## WZ InAs, (10-10) facet, 3.8 Å film
PBE results
VBM depth below vacuum: 5.06 eV
lab value: InAs (F-43m): ionisation energy = 5.31 eV (photothreshold)

## Al₄GeO₈ in C2/m
PBE results
a: 11.84 angstrom
b: 2.946 angstrom
length of lattice vector c: 9.234 angstrom
D_calc: 3.859 g cm⁻³
mean distance to the closest neighbouring atom: 1.813 angstrom
β angle of the conventional unit cell: 124.5 °
lab value: Al4GeO8 (phase not stated): density = 3.63 g/cm³

## InScGe₂Sb₂Te₈ in R3m
rev-vdW-DF2 results
theoretical electronic band gap: 0.00 eV

## Fe2Pt2NiPd in P1
EAM (force field) results
arithmetic mean of the Voigt and Reuss shear moduli: 54.16 GPa
Hill Young's modulus E_H: 149.0 GPa
Γ-point frequency of the computational cell's topmost phonon branch: 250.2 cm^-1
alloy formation enthalpy from the Cm parent compounds FePtNi and FePtPd: 13.67 meV atom⁻¹
Poisson's ratio ν_H in the Hill approximation: 0.376
longitudinal wave velocity of the polycrystalline aggregate: 4.351 km/s

## Na2HF in P4/mmm, (110) surface, 7.0 Å film
PBEsol results
electron affinity: 0.70 eV

## AlIn₂NP₂ in P3m1, (11-20) facet, 5.8 Å film
LDA results
VBM depth below vacuum: 5.34 eV

## Pt2Al3 in P-3m1, neutral Al vacancy (6-fold site), 45-atom cell, Al-rich
PBE results
remark: doubtful
defect formation energy: 2.09 eV

## Sb2SeSI2 in Pmc21
PBE+D3(BJ) results
remark: doubtful
hole conductivity effective mass (directional harmonic mean): 0.776 m_e

## matlockite-type YOCl, (100) facet, 3.9 Å film
PBE results
VBM depth below vacuum: 7.21 eV

## AlB₃N₄ in Pm, Hg_{Al}, 1 in 4
rev-vdW-DF2 results
total magnetic moment per cell: 0.999 μ_B
maximum spin magnetic moment on a single atom: 0.280 μ_B

## Zn₃Hg₃Se₃TeS₂ in P31m
Stillinger-Weber (force field) results
bulk modulus K: 65 GPa

## SnCu₃ in P6₃/mmc, (0001) facet, 8.4 Å film
PBEsol results
surface energy γ: 1.12 J/m²